When a neutral O vacancy (site 1 of 4) in HfZrTi2O8 in P2 (24-atom cell, from the pure elements) is calculated with DFT (PBE) (remark: doubtful: it includes the strain energy of another functional's geometry), the defect formation energy is 5.71 eV.
When a neutral N vacancy (site 3 of 4) in TiMo7N8 in P3m1 (32-atom cell, from the pure elements) is calculated with DFT (PBE) (remark: doubtful: it includes the strain energy of another functional's geometry), the defect formation energy is 1.87 eV.
We ran DFT (PBE) on a neutral sulfur-site vacancy (site 2 of 2) in Ga₂Se₂S in No. 1 (relative to the pure elements, supercell of 30 atoms) and found that its defect formation energy is 2.58 eV.
We ran DFT (PBE) on a neutral copper-on-indium antisite in Ag₃Cu₂In in No. 187 (relative to the pure elements, supercell of 24 atoms) and found that its defect formation energy is -0.57 eV.
When a neutral manganese-on-nickel antisite (next to 4 Mn, 6 Ni and 2 Pt) in Mn₂Pt₃Ni₃ in No. 99 (relative to the pure elements, supercell of 32 atoms) is calculated with DFT (PBEsol), the defect formation energy is 0.58 eV.
When a neutral B vacancy (site 1 of 3) in LaB12Pb in P4/mmm (28-atom cell, from the pure elements) is calculated with MACE-MPA-0 (machine-learned potential), the defect formation energy is 2.61 eV.
When a neutral aluminum-site vacancy (next to 11 Al, 2 Cu, 1 Pt and 1 Ru) in RuPtCu₂Al₈ in No. 21 (relative to the pure elements, supercell of 36 atoms) is calculated with DFT (PBE) (remark: doubtful: it includes the strain energy of another functional's geometry), the defect formation energy is 1.52 eV.
We ran PET-OMat-S+D3(BJ) (machine-learned potential) on a neutral yttrium-on-scandium antisite (site 1 of 2) in YSc₂InN₄ in No. 160 (relative to the pure elements, supercell of 32 atoms) and found that its defect formation energy is 0.47 eV.
When a neutral titanium-on-barium antisite in barium metatitanate in No. 6 (relative to the pure elements, supercell of 30 atoms) is calculated with DFT (PBE), the defect formation energy is 2.30 eV.
We ran SevenNet-0 (machine-learned potential) on a neutral aluminum-site vacancy in aluminium nitride (36-atom cell, Al-rich growth conditions) and found that its defect formation energy is 9.44 eV.
When neutral interstitial oxygen in zinc-blende magnesium monoxide (32-atom cell, O-rich growth conditions) is calculated with rSCAN (remark: doubtful: it includes the strain energy of another functional's geometry), the defect formation energy is 1.43 eV.
We ran MACE-MPA-0 (machine-learned potential) on a neutral N vacancy in gamma-Ge3N4 in Fd-3m (28-atom cell, Ge-rich) and found that its defect formation energy is 1.94 eV.
When a neutral interstitial carbon atom in La₂Al₃Si in No. 187 (relative to the pure elements, supercell of 24 atoms) is calculated with DFT (PBEsol), the defect formation energy is 1.12 eV.
When a neutral P-on-As antisite in CaFe2PAs in I4mm (25-atom cell, from the pure elements) is calculated with DFT (PBEsol), the defect formation energy is -0.82 eV.
We ran DFT (PBEsol) on a neutral tellurium-site vacancy in ordered PbS₀.₅Se₀.₂₅Te₀.₂₅ in No. 2 (relative to the pure elements, supercell of 32 atoms) (remark: doubtful) and found that its defect formation energy is 1.74 eV.
When a neutral W vacancy in WGeSi in I4mm (27-atom cell, from the pure elements) is calculated with vdW-DF2 (remark: doubtful: it includes the strain energy of another functional's geometry), the defect formation energy is 0.99 eV.
When a neutral tungsten-site vacancy in ordered W₀.₅Mo₀.₅S₂ in No. 164 (relative to the pure elements, supercell of 36 atoms) is calculated with MACE-MPA-0 (machine-learned potential) (remark: doubtful: it includes the strain energy of another functional's geometry), the defect formation energy is 5.03 eV.
We ran r2SCAN+rVV10 on a neutral tellurium-site vacancy (site 6 of 7) in GeBiSb₃Te₇ in No. 156 (relative to the pure elements, supercell of 36 atoms) (remark: doubtful: it includes the strain energy of another functional's geometry) and found that its defect formation energy is 1.99 eV.
When a neutral aluminum-on-zirconium antisite (site 3 of 3) in Zr₁₀Al₆O in No. 162 (relative to the pure elements, supercell of 34 atoms) is calculated with DFT (r2SCAN) (remark: doubtful: it includes the strain energy of another functional's geometry), the defect formation energy is -0.20 eV.
When a neutral oxygen-site vacancy (next to 3 Al and 1 Cu) in AuCuAl₂O₄ in No. 187 (relative to the pure elements, supercell of 32 atoms) is calculated with r2SCAN+rVV10, the defect formation energy is 6.18 eV.
When a neutral Zr-on-Hf antisite (site 2 of 2) in Hf3ZrN4 in P4/mmm (32-atom cell, from the pure elements) is calculated with DFT (r2SCAN) (remark: doubtful: two programs disagree under PBEsol), the defect formation energy is -0.02 eV.
We ran TPSS on a neutral Se vacancy in MgPbSeTe in R3m (28-atom cell, from the pure elements) (remark: doubtful: it includes the strain energy of another functional's geometry) and found that its defect formation energy is 2.87 eV.
We ran DFT (PBE) on a neutral bromine-site vacancy in lithium bromide in No. 139 (in-plane strain: +2% biaxial, plane: (001), cell size: 32 atoms, μ_Br at the Br-rich limit) and found that its defect formation energy is 4.13 eV.
We ran DFT (r2SCAN) on a neutral oxygen-site vacancy (site 2 of 2) in ordered Sr₀.₅Ca₀.₅TiO₃ in No. 121 (relative to the pure elements, supercell of 40 atoms) (remark: doubtful: it includes the strain energy of another functional's geometry) and found that its defect formation energy is 5.90 eV.
When a neutral tellurium-site vacancy (next to 2 Bi and 1 Sb) in a sheet of BiSbSeTe₂ (relative to the pure elements, supercell of 20 atoms) is calculated with DFT (PBE), the defect formation energy is 1.29 eV.
We ran DFT (r2SCAN) on a neutral silicon-site vacancy (next to 1 Ge and 3 Si) in ordered Sn₀.₃Ge₀.₄Si₀.₃ in No. 8 (relative to the pure elements, supercell of 30 atoms) (remark: doubtful) and found that its defect formation energy is 1.22 eV.
When a neutral O interstitial in wurtzite MgTe in P63mc (36-atom cell, Te-rich) is calculated with DFT (PBEsol), the defect formation energy is -1.46 eV.
When a neutral aluminum-site vacancy in luzonite Al₀.₂₅Ga₀.₇₅As in No. 215 (relative to the pure elements, supercell of 64 atoms) is calculated with PET-OMat-S (machine-learned potential), the defect formation energy is 3.09 eV.
We ran DFT (PBEsol) on a neutral interstitial hydrogen atom in ordered Mg₂Hf₀.₅Ti₀.₅O₄ in No. 12 (relative to the pure elements, supercell of 28 atoms) (remark: doubtful) and found that its defect formation energy is 1.04 eV.
When a neutral selenium-site vacancy (site 3 of 4) in ordered Hf₀.₇₅Ti₀.₂₅SSe in No. 156 (relative to the pure elements, supercell of 48 atoms) is calculated with PBE+D3(BJ) (remark: doubtful), the defect formation energy is 2.24 eV.
We ran r2SCAN+D3(BJ) on a neutral selenium-site vacancy (3-fold site) in CdBe₄SSe₄ in No. 44 (relative to the pure elements, supercell of 30 atoms) (remark: doubtful: it includes the strain energy of another functional's geometry) and found that its defect formation energy is 3.94 eV.
We ran SevenNet-l3i5+D3(BJ) (machine-learned potential) on a neutral Al-on-Ga antisite in GaAlPSb in Cm (under -1.5% of biaxial strain in the (10-10) plane (on the ordered crystal's own axes), 36-atom cell, from the pure elements) and found that its defect formation energy is 0.04 eV.